r2SCAN run on Ta4Nb3Re (P4/mmm) finished: reflectance (450 nm) = 51 %, reflectance (550 nm) = 51 %, reflectance (633 nm) = 53 %, reflectance (650 nm) = 54 %
r2SCAN run on Sc8C3OS3 (R-3m, #166) finished: reflectance (450 nm) = 35 %, reflectance (550 nm) = 34 %, reflectance (633 nm) = 28 %, reflectance (650 nm) = 28 %